Calculated properties

bare Si(100), with buckled dimers (p(2×2)) versus amorphous HfO2 with 6.7 OH per nm², initial uptake of BCl3 with no inhibitor, precursor at 10 Pa
functional: transition-state theory on r²SCAN+rVV10 (no better than guessing on published processes)
remark: this method missed its lab check on sticking probabilities; first steps on ideal surfaces, not a film's selectivity; one patch of a glass that a learned potential made; the limits are for a further step that takes 1 s or no time; this approach missed its lab check on selectivity; uptake on HfO2 may be too high; uptake on bare Si may be too high
lower bound of the common logarithm of the bare Si to HfO2 uptake-rate ratio at T = 500 °C: -1.4
lower bound of the common logarithm of the bare Si to HfO2 uptake-rate ratio at T = 600 °C: -3.0
upper bound of log₁₀ of the uptake rate on bare silicon relative to HfO2 at 500 °C: 0.0
upper bound of log₁₀ of the uptake rate on bare silicon relative to HfO2 at 600 °C: 0.0